First-principles data

Compound & Space group & System & Functional & Near-Fermi-level density of states (DOS, window half-width ≈ 0.4 eV) [states/eV per atom] \\
\hline
lanthanum platinum bismuthide (LaPtBi) & P6$_{3}$mc, hexagonal & neutral La vacancy ($\mathrm{V_{La}}$), 54-atom cell & HSE03 & 0.204 \\
AuRh$_{4}$La$_{2}$As$_{3}$ & P-4m2, tetragonal & neutral As vacancy ($\mathrm{V_{As}}$) (4-fold site), 30-atom cell & PBEsol & 0.635 \\